First-principles data

r²SCAN predicts that AlFe2 in I4_1/amd has an enthalpy of formation of -0.18 eV per atom.
r²SCAN gives ordered ZrSiTe0.5S0.5 in P4mm an enthalpy of formation of -1.09 eV per atom.
r²SCAN+U+rVV10 predicts that CrTiBr6 in C2/c has an enthalpy of formation of -1.21 eV per atom.
r²SCAN gives Al4Au2CaSi in P4/nmm an enthalpy of formation of -0.57 eV per atom.
r²SCAN predicts that VFeKS3 in P2_1/m has an enthalpy of formation of -1.12 eV per atom.
r²SCAN predicts that CuPdTi4 in P4/mmm has an enthalpy of formation of -0.28 eV per atom.
r²SCAN predicts that L21 InCu2Ce has an enthalpy of formation of -0.29 eV per atom.
r²SCAN gives Al11NiTi4 in P4mm an enthalpy of formation of -0.43 eV per atom.
r²SCAN+rVV10 gives SnF4 in Ccce an enthalpy of formation of -2.62 eV per atom. As measured, SnF4 (I4/mmm) has a formation enthalpy of -1188 kJ/mol, or -2.463 eV/atom (298.15 K).
r²SCAN+rVV10 gives CeN6H30B3 in P2_12_12 an enthalpy of formation of -0.39 eV per atom.
r²SCAN gives Al12Zn3Cu in P4/mmm an enthalpy of formation of 0.02 eV per atom.
r²SCAN predicts that GaAu6Ba2Ge in Immm has an enthalpy of formation of -0.52 eV per atom.
r²SCAN+rVV10 gives Gd2BaCl8 in C2/m an enthalpy of formation of -2.77 eV per atom.
r²SCAN+rVV10 gives Sn2AgSb3 in Cc an enthalpy of formation of 0.06 eV per atom.
r²SCAN+rVV10 predicts that Bi3SnIn2 in P2_1/m has an enthalpy of formation of 0.04 eV per atom.
r²SCAN+rVV10 predicts that C13H19NO4 in P2_1 has an enthalpy of formation of -0.28 eV per atom.
r²SCAN predicts that Ag2PdN4O8 in P2_1/c has an enthalpy of formation of -0.23 eV per atom.
r²SCAN predicts that ScZr3Ir2 in Pmc21 has an enthalpy of formation of -0.80 eV per atom.
r²SCAN predicts that ordered ScTiGe0.5Si0.5 in P4mm has an enthalpy of formation of -0.77 eV per atom.
r²SCAN gives SnZrCu2 in P6_3/mmc an enthalpy of formation of -0.31 eV per atom.
r²SCAN gives Mg3PdZn2 in P4/mmm an enthalpy of formation of -0.32 eV per atom.
r²SCAN gives Zn4Pd2Ba3 in C2/m an enthalpy of formation of -0.41 eV per atom.
r²SCAN gives PtTi3C in R-3c an enthalpy of formation of -0.94 eV per atom.
r²SCAN predicts that SnAc2S5 in Pbam has an enthalpy of formation of -1.80 eV per atom.